First-principles data

compound  functional  shortest C–Ta bond length between adsorbate and surface [Å]  longest C-C bond length in the adsorbate [Å]  longest intra-adsorbate C-H bond length [Å]
CH3CC adsorbate on an ε-TaN(10-11) slab with N termination  rev-vdW-DF2  2.12  1.51  1.13